Simulation summary

| formula | system | functional | remark | photon energy at which the absorption coefficient reaches 1 μm⁻¹ with spin-orbit coupling [eV] |
|---|---|---|---|---|
| anti-CdCl2-type cesium monoxide | gap: HSE06, wavelength: 589, thickness: 500 | PBE with spin-orbit coupling, by independent particles and with the shift to HSE06's gap, where absorption reaches 1 per μm | by direct transitions alone, 0.68 eV above the indirect gap | 2.94 |